Calculated properties

As2La3S [Immm] / r²SCAN+rVV10 / La 5d PDOS per atom integrated over occupied states 2.0 / La 4f PDOS per atom integrated over occupied states 0.2 / occupied La 4f band centre relative to EF -2.28 eV / As 4s PDOS per atom integrated over occupied states 1.5 / occupied As 4s band centre relative to EF -10.43 eV / As 4p PDOS per atom integrated over occupied states 3.8
F2O3Tc2 [P-1] / DFT (r2SCAN) / Tc 4d PDOS per atom integrated over occupied states 4.8 / centre of gravity of the occupied Tc 4d states with respect to the top of the valence band -3.83 eV / O 2p PDOS per atom integrated over occupied states 4.8 / centre of gravity of the occupied O 2p states with respect to the top of the valence band -4.82 eV / F 2p PDOS per atom integrated over occupied states 5.6 / centre of gravity of the occupied F 2p states with respect to the top of the valence band -5.79 eV
AgAl3Ga6 [Cmc21] / DFT (r2SCAN) / Al 3p PDOS per atom integrated over occupied states 2.0 / occupied Al 3p band centre relative to EF -4.17 eV
BiPtTi6 [Pm-3] / DFT (r2SCAN) / Ti 3d PDOS per atom integrated over occupied states 3.0 / occupied Ti 3d band centre relative to EF -1.29 eV / Pt 5d PDOS per atom integrated over occupied states 8.8 / occupied Pt 5d band centre relative to EF -3.91 eV / Bi 6s PDOS per atom integrated over occupied states 1.6 / occupied Bi 6s band centre relative to EF -12.32 eV
La2Bi2O7 [Fd-3m] / DFT (r2SCAN) / Bi 6p PDOS per atom integrated over occupied states 1.2 / occupied Bi 6p band centre relative to EF -5.28 eV / O 2p PDOS per atom integrated over occupied states 4.9 / occupied O 2p band centre relative to EF -3.63 eV
Cu3Sb4Y3 [I-43d] / DFT (r2SCAN) / Sb 5p PDOS per atom integrated over occupied states 3.9 / centre of gravity of the occupied Sb 5p states with respect to the top of the valence band -2.88 eV
Li3SbS3 (lithium thioantimonite) [Pna21] / DFT (r2SCAN) / Sb 5s PDOS per atom integrated over occupied states 1.7 / centre of gravity of the occupied Sb 5s states with respect to the top of the valence band -7.93 eV / Sb 5p PDOS per atom integrated over occupied states 2.5 / S 3p PDOS per atom integrated over occupied states 5.0 / centre of gravity of the occupied S 3p states with respect to the top of the valence band -1.80 eV
C3H9N9O2 [P21] / r²SCAN+rVV10 / C 2p PDOS per atom integrated over occupied states 2.3 / centre of gravity of the occupied C 2p states with respect to the top of the valence band -5.79 eV / H 1s PDOS per atom integrated over occupied states 0.5 / centre of gravity of the occupied H 1s states with respect to the top of the valence band -6.94 eV / O 2p PDOS per atom integrated over occupied states 4.5 / centre of gravity of the occupied O 2p states with respect to the top of the valence band -3.11 eV
Bi3Co3MgNb2 [Cc] / DFT (r2SCAN) / Bi 6p PDOS per atom integrated over occupied states 3.7 / centre of gravity of the occupied Bi 6p states with respect to the top of the valence band -3.45 eV
ZnMnTiS4 [Imma] / DFT (r2SCAN) / Zn 3d PDOS per atom integrated over occupied states 10 / occupied Zn 3d band centre relative to EF -7.40 eV / Mn 3d PDOS per atom integrated over occupied states 5.3 / occupied Mn 3d band centre relative to EF -3.21 eV / Ti 3d PDOS per atom integrated over occupied states 2.6 / occupied Ti 3d band centre relative to EF -3.47 eV
EuRhGe3 [I4mm] / DFT (r2SCAN) / Ge 4s PDOS per atom integrated over occupied states 1.4 / occupied Ge 4s band centre relative to EF -8.53 eV / Ge 4p PDOS per atom integrated over occupied states 2.5 / occupied Ge 4p band centre relative to EF -3.36 eV
HfLi2SSe2 [Immm] / DFT (r2SCAN) / Hf 5d PDOS per atom integrated over occupied states 2.6 / Se 4p PDOS per atom integrated over occupied states 4.8 / centre of gravity of the occupied Se 4p states with respect to the top of the valence band -2.25 eV / S 3p PDOS per atom integrated over occupied states 5.0 / centre of gravity of the occupied S 3p states with respect to the top of the valence band -2.73 eV